formula & symmetry & system & theory & remark & result \\
\hline
sodium beryllium nitride (NaBeN) & P6$_3$/mmc, #194 & - & PBEsol & - & lowest optical phonon at the zone centre (negative if imaginary) 152.6 cm⁻¹ \\
Ru-Al compound RuAl$_2$ & I4/mmm, #139 & uniaxial strain ∥ [110]: -2.25% & vdW-DF2 & - & energy relative to the unstrained cell 5.864 meV/atom; uniaxial stress, positive in tension -5.623 GPa \\
ordered ZnCuAs$_{0.75}$P$_{0.25}$ & I4mm, #107 & - & LDA & doubtful: it includes the strain energy of another functional's geometry & formation energy -0.03 eV per atom \\
titanium gold boride (Ti$_2$AuB$_2$) & Cmmm, #65 & - & r2SCAN & - & density 8.882 g/cm³; mean distance to the nearest neighbour 2.118 Å; lattice constant a 3.054 Å; lattice constant b 11.38 Å; lattice constant c 3.383 Å; mean distance from the Au site to its 2 nearest neighbours 2.402 Å \\
NaMgAt$_3$ & P6$_3$/mmc, #194 & at 3 GPa & GAM & without LO-TO splitting & highest zone-center phonon frequency 257 cm⁻¹ \\
Sn2PtSSe5 & P3m1 & - & vdW-DF3-opt2 & - & formation energy -0.35 eV per atom \\
Y2ScInN4 & Cmmm & at 5 GPa & DD-RSH-CAM & - & calculated band gap 1.91 eV \\
magnesium lutetium oxide (MgLu$_3$O) & Pm$\bar{3}$m, #221 & - & LDA & - & formation energy -1.29 eV per atom \\
Na3Li2I5 & Imm2 & - & r2SCAN & - & volume 34.1 Å³ per atom \\
ordered Al$_2$STe$_{1.5}$Se$_{0.5}$ & P1, #1 & - & SCAN+rVV10 & doubtful & hole mass (harmonic mean over directions) 0.601 m_e \\
wurtzite-derived Mg$_2$SbN$_3$ & Cmc2$_1$, #36 & uniaxial [001] strain of -2.4%, laterally clamped & HSE06 & - & calculated smallest direct gap 2.752 eV \\
Mn-Ga compound MnGa & P2$_1$3, #198 & - & LDA & - & density of states within about 0.2 eV of the Fermi level 0.877 states/eV per atom; spin polarisation near the Fermi level -51.46 %; largest spin moment on one atom 3.110 μB \\
potassium lithium fluoride (KLi$_2$F$_3$) & Immm, #71 & - & mBEEF & - & mean electron effective mass 0.67 electron masses \\
SrZrAsPO8 & Cm & - & r2SCAN & doubtful: two programs disagree under PBEsol & mean distance from As to its 4 nearest neighbours 1.683 Å \\
magnesium lutetium iridium oxide (MgLu$_2$IrO$_6$) & R$\bar{3}$, #148 & - & PBEsol & - & lowest optical phonon at the zone centre (negative if imaginary) 104.6 cm⁻¹ \\
Cd$_2$OTe & Pnma, #62 & - & SevenNet-l3i5 (machine-learned potential) & - & formation energy -0.61 eV per atom \\